DFT results

Calculations on Al3RuSc (Pm-3m, no. 221) with r²SCAN yield an interband contribution to ε2 at 0.5 eV of 31, an interband contribution to ε2 at 0.75 eV of 17, an interband contribution to ε2 at 1 eV of 16, an interband contribution to ε2 at 1.25 eV of 16, an interband contribution to ε2 at 1.5 eV of 21 and an interband contribution to ε2 at 2 eV of 21.